First-principles data

rearranged fluorinated hex-La₂O₃(0001) carrying F and 0.8 adsorbed HF per nm², 1.20 nm^2 surface supercell by r²SCAN+rVV10 (remark: a rebuilt layer, which a real surface needn't reach; from a provisional projection) -> average ICOHP per intact O–La backbond prior to modification, for raised surface O coordinated to 1 added H -4.11 eV, bond-averaged ICOHP after modification between a lifted surface O bound to 1 added H and the La neighbours to which it is still back-bonded -2.46 eV